Task: estimate the r2SCAN result for intermetallic Zr$_3$RhCu$_2$ (Cmmm).
Answer: reflectance at 450 nm 37 %, reflectance at 550 nm 55 %, reflectance at 633 nm 63 % and reflectance at 650 nm 64 %